Computed values

1. Bi₄GeTe₇ (space group P3̄m1): DFT (LDA) formation energy -0.19 eV/atom; vs measured: formation enthalpy = -191 kJ/mol